Simulation summary

Ca3Zn5Ru2O12 (space group R32) by SevenNet-l3i5 (machine-learned potential) -> volume 12.2 Å³/atom
TaNb<sub>4</sub>Se<sub>2</sub>S<sub>2</sub> (space group #12) by PET-OMat-S (machine-learned potential) -> volume 18.3 Å³/atom